First-principles data

a-HfO2 with a surface OH coverage of 6.7 per nm², reaction MoCl5 → MoCl4* + Cl* at a full inhibitor layer of (dimethylamino)trimethylsilane (bound by SiMe3(NMe2) + H* → SiC3H9* + C2H7N; 2.5 per nm²), surface cell area 1.19 nm² by r2SCAN+rVV10 (remark: one patch of a glass that a learned potential made) → reacting Mo-O distance at the transition state 1.99 Å, reacting Cl-Hf distance at the transition state 2.88 Å, reacting Mo-Cl distance at the transition state 3.18 Å
clean tungsten (110) surface, reaction [C7H5O]* + MoCl5 → Cl* + [C7H5O]MoCl4* at a full inhibitor layer of benzaldehyde (bound by benzaldehyde → C7H5O* + ½ H2; 2.0 per nm²), surface cell area 1.48 nm² by r2SCAN+rVV10 → reacting Mo-O distance at the transition state 2.21 Å, reacting Mo-Cl distance at the transition state 2.37 Å, reacting Cl-W distance at the transition state 3.72 Å
clean ruthenium (0001) surface, reaction MoO2Cl2 → MoOCl2* + O* at a full inhibitor layer of ethanol (bound by EtOH → C2H5O* + ½ H2; 5.7 per nm²), less one molecule per cell,, surface cell area 1.57 nm² by r2SCAN+rVV10 (remark: the inhibitors move aside, over an unknown barrier) → reacting Mo-O distance at the transition state 1.92 Å, reacting Mo-Ru distance at the transition state 2.86 Å, reacting O-Ru distance at the transition state 2.59 Å
a-Al2O3 with a surface OH coverage of 7.2 per nm², reaction Mo(CO)6 → Mo(CO)5* + CO at a full inhibitor layer of pyridine (bound by pyridine → pyridine*; 0.9 per nm²), surface cell area 1.11 nm² by r2SCAN+rVV10 (remark: one patch of a glass that a learned potential made; the slab has a lower form) → reacting Mo-O distance at the transition state 2.68 Å, reacting Mo-C distance at the transition state 2.68 Å